Computed values

| compound | system | functional | remark | In 3d5/2 core-electron binding energy (CEBE) from the adsorbate-free substrate's vacuum level on a scale anchored to one measured line [eV] |
|---|---|---|---|---|
| bare Si(100) p(2×2) surface with tilted dimers | In atom (bonded to Cl, and to 2 Si of the surface) of intact adsorbed InCl3, coverage 0.85 per nm² | HSE06 ΔSCF on r²SCAN+rVV10 geometries | its lab check passed, but had no case like this; partly dissociated, with a bond stretched by over 18%; its calibration, in a metal, may not carry over; at best metastable, as a reacted form is lower | 449.54 |
| clean bixbyite In2O3(111) surface | surface In atom (bonded to 4 O, and to Cl of the adsorbate; 0.9 Å below the adsorbate-free surface's top heavy atom; one of 2 alike) beside the adsorbed product of the step MoO2Cl2 → MoO2Cl* + Cl*, coverage 0.56 per nm² | HSE06 ΔSCF on r²SCAN+rVV10 geometries | its lab check passed, but had no case like this; its calibration, in a metal, may not carry over; the product may have lower forms | 449.91 |
| bare a-InGaZnO4 | In atom (in C6H15InN; bonded to 2 C and N, and to O of the surface) of reacted (3-dimethylaminopropyl)dimethylindium (split into C6H15InN (on O) and CH3 (on In)), coverage 0.86 per nm² | HSE06 ΔSCF on r²SCAN+rVV10 geometries | its lab check passed, but had no case like this; one small patch, and a learned potential made the glass; its calibration, in a metal, may not carry over; other products may be lower | 450.44 |
| clean InP(110) | surface In atom (bonded to 3 P, and to O of the adsorbate; 0.5 Å below the adsorbate-free surface's top heavy atom) beside intact adsorbed acetic acid, coverage 0.68 per nm² | PBEsol ΔSCF on r²SCAN+rVV10 geometries | its lab check passed, but had no case like this; its calibration, in a metal, may not carry over | 449.21 |